First-principles data

[DD-r2SCAN] monoclinic HfO2 in P21/c, Ba on Hf's site next to F on O's site, on the O site with 3 Hf neighbours at a mean 2.08 Å, net spin 1 μB at charge +2 and 0 μB at charge +1 (remark: the host also self-traps holes; such values missed their lab check): E_abs for hole photoemission to the valence band from q = +2 (vertical) = 2.55 eV
[r2SCAN] ordered Hf0.5Zr0.5O2 in Pc, sulfur incorporated on the oxygen sublattice (S_O), on the O sublattice with 2 Hf and 1 Zr neighbours, average bond length 2.11 Å, total magnetization 1 μB for q = +3 and 0 μB for q = +2, in a metastable structure at q = +2 (remark: one charge is never the lowest (negative U); the host also self-traps holes; such energies were too low in their lab check): E_abs for hole photoemission to the valence band from q = +3 (vertical) = 1.62 eV
[r2SCAN] beta-Ga2O3, vacancy–hafnium defect pair (Va_Ga–Hf_Ga), Ga sites with 4 O ligands, mean bond length 1.84 Å, and 4 O ligands, mean bond length 1.84 Å, net spin moment 2 μB when the charge is +2 and 1 μB when it is +1 (remark: the spin is unsure; one charge is never the lowest (negative U); the pair isn't bound at some charges; the host also self-traps holes; such energies were too low in their lab check): E_abs for hole photoemission to the valence band from q = +2 (vertical) = 2.57 eV